Calculations on monoclinic ordered Zr0.5Ti0.5Si0.5Ge0.5 [Pm] with DFT-PBEsol yield a shortest center-to-vertex distance in the Ge coordination polyhedron of 2.653 Å and a longest Ge–neighbour distance in the first coordination sphere of 3.314 Å.